First-principles data

Within DFT-PBE, NiCuAl₂ intermetallic (P4/mmm) is found to have a mean density of states in a window of roughly ±0.4 eV centred on E_F of 0.241 states/eV per atom.
Within CHGNet 0.3.0 (machine-learned potential), the (110) facet of tungsten diphosphide (C2/m) (film thickness 8.7 Å) is found to have a γ_surf of 0.60 J m⁻².
the strontium calcium oxide SrCa₃O₄ (R3̄m) was studied in DFT-PBEsol, where its bulk elastic modulus equals 109 GPa.
Within r2SCAN+rVV10, a neutral F interstitial in rhodochrosite (MnCO3) (R-3c) (40-atom cell) is found to have a total spin magnetic moment of the cell of 1 Bohr magnetons and a highest spin moment of any atom of 4.254 Bohr magnetons.